* rhombohedral gallium monosulfide in R3m, +3% biaxial strain in the (0001) plane, other dimensions held: r²SCAN0 calculated minimum direct band gap 2.992 eV; vs measured: unstrained GaS (P63/mmc): smallest direct gap 2.8 eV (298 K, approximate one-photon absorption edge)
* rhombohedral MgCdS2 in R3m, -0.75% biaxial strain in the (0001) plane: HSE06 calculated minimum direct band gap 2.968 eV
* tetragonal CdZnS2 in P-4m2, at 1.5 GPa: PBE0 calculated minimum direct band gap 3.192 eV
* trigonal Li2GaO2F in P-3m1, on the lattice of Li2AlO2F: DSH calculated minimum direct band gap 9.133 eV
* tetragonal caesium lead bromide in I4/mcm, -0.8% biaxial strain in the (110) plane: revM06 calculated minimum direct band gap 4.082 eV
* monoclinic strontium acetylide in C2/m, on the lattice of CaC2: r2SCAN calculated minimum direct band gap 2.537 eV
* Ba2HfZrN4 in I-4: M06-HF calculated minimum direct band gap 7.977 eV
* orthorhombic CaPbHf2O6 in Imm2, on the lattice of SrPbHf2O6: DD-r²SCANH calculated minimum direct band gap 5.290 eV
* tetragonal Si5C in I-4m2, +1.5% biaxial strain in the (001) plane: HSE06 (remark: doubtful) calculated minimum direct band gap 0.225 eV
* NaLiZrSe3 in C2/m, -0.8% biaxial strain in the (001) plane: MS0 calculated minimum direct band gap 1.733 eV
* monoclinic SbP5 in Cm: HSE06+D3(BJ) calculated minimum direct band gap 0.832 eV
* rhombohedral Ga7AlAs7Sb in R3m: HSE06 calculated minimum direct band gap 0.535 eV
* trigonal HfSn3SSe7 in P3m1, +1.2% biaxial strain in the (0001) plane: B3LYP calculated minimum direct band gap 2.011 eV
* Sn2GeSi5 in P-42m, +4.5% uniaxial strain along [110]: r2SCAN (remark: doubtful: the gap is so narrow that the bands may be crossed or inverted) calculated minimum direct band gap 0.177 eV
* tetragonal Rb2SrMgSb2 in P-4m2: r2SCAN calculated minimum direct band gap 1.492 eV
* rhombohedral AlGaN2 in R3m: PBEsol calculated minimum direct band gap 2.510 eV